{"compound": "interstitial H in amorphous InGaZnO4", "system": "mean over samples", "method": "r2SCAN + transition-state theory", "remark": "a learned potential made the glass; the activation energy is too high, to judge by measurements", "log10 D (cm²/s) at 100 °C, q = +1": -17.6, "log10 D (cm²/s) at 200 °C, q = +1": -14.2, "log10 D (cm²/s) at 300 °C, q = +1": -12.0}
{"compound": "H interstitial in amorphous In-Ga-O (In:Ga = 1:1)", "system": "simulation cell of 180 atoms, sample ID 4", "method": "HSE06 + transition-state theory with r2SCAN prefactors", "remark": "a learned potential made the glass; the activation energy is too high, to judge by measurements", "log10 D (cm²/s) at 100 °C, q = +1": -18.0, "log10 D (cm²/s) at 200 °C, q = +1": -14.4}
{"compound": "interstitial hydrogen in amorphous indium gallium zinc oxide (In:Ga:Zn = 1:4:1)", "system": "simulation cell of 174 atoms, sample ID 5", "method": "r2SCAN + transition-state theory", "remark": "a learned potential made the glass; the activation energy is too high, to judge by measurements", "log10 D (cm²/s) at 100 °C, q = +1": -19.4, "log10 D (cm²/s) at 200 °C, q = +1": -15.6, "log10 D (cm²/s) at 300 °C, q = +1": -13.0, "log10 D (cm²/s) at 400 °C, q = +1": -11.2}
{"compound": "H interstitial in amorphous In-Mg-O (In:Mg = 5:1)", "system": "simulation cell of 145 atoms, sample ID 3", "method": "r2SCAN + transition-state theory", "remark": "a learned potential made the glass; the activation energy is too high, to judge by measurements on In-Ga-Zn oxides", "log10 D (cm²/s) at 100 °C, q = +1": -17.7, "log10 D (cm²/s) at 200 °C, q = +1": -14.1, "log10 D (cm²/s) at 300 °C, q = +1": -11.9, "log10 D (cm²/s) at 400 °C, q = +1": -10.3}